First-principles data

We ran HSE06 on 36H-carborundum (-2.25% biaxial strain in the (0001) plane) and found that its energy relative to the unstrained cell is 21.54 meV/atom and its mean in-plane stress, positive in tension is -15.56 GPa.
When PdAg2Se in Cmcm (on the lattice of PdAg2S) is calculated with HSE06, the density of states within about 0.2 eV of the Fermi level is 0.084 states/eV per atom.
When cubic krypton in Im-3m (at 1 GPa) is calculated with rVV10, the theoretical smallest direct gap is 6.844 eV. As measured, Kr (solid, Fm-3m) at ambient pressure has a band gap of 11.61 eV.
We ran GFN1-xTB (tight binding) on monoclinic Pb2Te3 in C2/c (remark: doubtful: it relaxed to a cell whose proportions differ from the given one's by over 8%; without LO-TO splitting) and found that its highest zone-center phonon frequency is 196 cm⁻¹.